Calculated properties

- orthorhombic CsRb2CdF5 [Immm, no. 71], (100) biaxial strain, ε = -1.5%: GLLB-SC electron effective mass 0.69 m_0
- rhombohedral Al2NP [R3m, no. 160], (10-10) biaxial strain, ε = +1.6%: AK13 median optical transition energy 6.413 eV